Simulation summary

At the DD-PBE0 on HSE06 geometries level, antisite C on the Si sublattice paired with a substitutional vanadium impurity at the Si site in 4H-CSi (4H polytype, charge 0, spin 1/2, on the quasi-cubic site of Si and the quasi-cubic site of Si, about C1 symmetry, nucleus: C with 1 C at 1.62 Å, 2 Si at 1.93 to 1.94 Å and 1 V at 1.99 Å, 1.99 Å from the atom with the most spin) shows an isotropic ¹³C hyperfine coupling a of -18.8 MHz, an axial ¹³C hyperfine coupling b (A∥ = a + 2b) of -0.99 MHz and a net spin on the atom (in its Voronoi cell) of -0.021 electrons.
According to r2SCAN on HSE06 geometries, a Ni substitutional in cubic diamond (C) (charge +1, spin 1/2, about C2v symmetry, nucleus: C with 3 C at 1.51 to 1.52 Å and 1 Ni at 1.78 Å, 1.78 Å from the atom with the most spin, mean of 2 alike) (remark: in a test radical the isotropic part was over 25% off the all-electron value) has an isotropic ¹³C hyperfine coupling a of -6.34 MHz and an axial ¹³C hyperfine coupling b (A∥ = a + 2b) of -0.97 MHz.